Task: estimate the HSEsol result for rutile titanium(IV) oxide.
Answer: calculated smallest direct gap 3.279 eV
As measured, it has a smallest direct gap of 3.2 eV (rutile).

Task: estimate the GGA-PBE result for ferroelectric sodium nitrite (uniaxial [010] strain of -1%).
Answer: calculated smallest direct gap 2.627 eV
When unstrained NaNO2 (Imm2) is measured, the optical gap is 3.14 eV (single crystal, 298 K, approximate, optical absorption edge).

Task: estimate the HSE result for cubic aluminum monophosphide (-1.2% equibiaxial strain in (110)).
Answer: calculated smallest direct gap 4.050 eV
In experiments on unstrained AlP (zincblende, F-43m), the smallest direct gap is 3.63 eV (at zone centre, extrapolated to 0 K).

Q: What does DFT-LDA give for monoclinic Al1 Ga2 In1 Sb4 [Cm] (at 4.5 GPa)?
A: The calculated smallest direct gap is 0.245 eV.